First-principles data

Q: What does PBEsol give for PtZrSi2 [#31] ((001)-plane biaxial strain: -1.2%)?
A: The longest distance from Si to its first shell of neighbours is 2.900 Å and the strain normal to the (001) plane is 1.266 %.